Computed values

formula & space group & system & functional & result \\
\hline
R-niobium pentoxide & C2/m & uniaxially strained by -2% along [001] & PET-OMat-S (machine-learned potential) & lowest Γ-point phonon frequency excluding acoustic modes (imaginary reported as negative) 111.8 cm^-1 \\
InSbS$_{4}$ & P2/m & uniaxially strained by -0.5% along [010] & HSE06+D3 & lowest Γ-point phonon frequency excluding acoustic modes (imaginary reported as negative) 73.07 cm^-1 \\
InCd$_{2}$AgS$_{4}$ & I$\bar{4}$2m & 1.5 GPa & SevenNet-l3i5+D3(BJ) (machine-learned potential) & lowest Γ-point phonon frequency excluding acoustic modes (imaginary reported as negative) 33.97 cm^-1 \\
TiSnSiGeO$_{7}$ & P1 & - & PBEsol & lowest Γ-point phonon frequency excluding acoustic modes (imaginary reported as negative) 84.66 cm^-1; mean electronic dielectric constant ε$_{∞}$ 5.522; zero-frequency electronic refractive index (directional average) 2.350 \\
thallium hexafluoroantimonate (TlSbF$_{6}$) & C2/m & +1% biaxial strain in (001), no Poisson relaxation & PBEsol & lowest Γ-point phonon frequency excluding acoustic modes (imaginary reported as negative) 25.87 cm^-1; mean electronic dielectric constant ε$_{∞}$ 2.229; zero-frequency electronic refractive index (directional average) 1.493 \\
HfTiNi2Ge4 & P4mm & at 10 GPa & PBEsol & lowest Γ-point phonon frequency excluding acoustic modes (imaginary reported as negative) 106.2 cm^-1 \\
BaPdCdGa & R3m & - & PET-MAD-S 1.6 (machine-learned potential) & lowest Γ-point phonon frequency excluding acoustic modes (imaginary reported as negative) 67.11 cm^-1 \\
LiCo2Si & Fm-3m & on the lattice of MnCo2Si & MACE-MPA-0 (machine-learned potential) & lowest Γ-point phonon frequency excluding acoustic modes (imaginary reported as negative) 182.0 cm^-1 \\